Compound & Space group & System & Method & Remark & Result \\
\hline
Na2Li2ZrO4 & C2/m & - & SG4 & doubtful & hole effective mass (harmonic mean over directions) 1.405 m0 \\
NiRhAl2 & P3m1 & on the lattice of NiCuAl2 & DFT (r2SCAN) & - & resistivity–mean free path product in the basal plane 7.640 10⁻¹⁶ Ω m²; c-axis resistivity–mean free path product 17.17 10⁻¹⁶ Ω m² \\
AgLiHgSiSe$_{4}$ & I-4, #82 & - & Hartree-Fock+SOC & without LO-TO splitting & highest optical phonon frequency at Γ 451 cm-1 \\
WCo$_{2}$ & Fd-3m, #227 & lattice parameters set to TaCo$_{2}$ values & PBEsol+DMFT & - & theoretical E$_{gap}$ 0.0 eV \\
Ti$_{2}$CAs & R3m, #160 & - & PET-MAD-S 1.6 (machine-learned potential) & - & formation energy per atom -1.0 eV atom⁻¹ \\
InSi$_{5}$ & P4/mmm, #123 & - & DFT (r2SCAN) & - & c-axis resistivity–mean free path product 6.847 10⁻¹⁶ Ω m² \\
ordered Cd$_{0.2}$Zn$_{0.8}$S & R3m, #160 & - & DFT-PBEsol & - & directionally averaged long-wavelength refractive index 2.482 \\
ZrIr$_{2}$SSe$_{5}$ & Cm, #8 & - & rVV10 & - & lowest zone-centre optic mode frequency (negative when imaginary) 62.63 cm-1 \\
In$_{7}$Sn$_{2}$ & P-31m, #162 & (11-20) biaxial strain, ε$_{∥}$ = +1.6%, ε$_{⊥}$ = 0 & PET-OMat-S (machine-learned potential) & without LO-TO splitting & highest optical phonon frequency at Γ 79 cm-1 \\
Fe$_{4}$As$_{3}$PTe$_{4}$ & P1, #1 & - & DFT (r2SCAN) & - & formation energy per atom -0.1 eV atom⁻¹ \\
Mg$_{7}$Ga & P-6m2, #187 & - & PET-MAD-S 1.6 (machine-learned potential) & - & V/N 22 Å³/atom \\
ZrMg$_{5}$ & P2/m, #10 & - & DFT-PBEsol & - & V/N 22 Å³/atom \\